According to r2SCAN+U, lanthanum manganese oxide (La2Mn3O6) (space group P-1) has a formation energy of -2.62 eV/atom.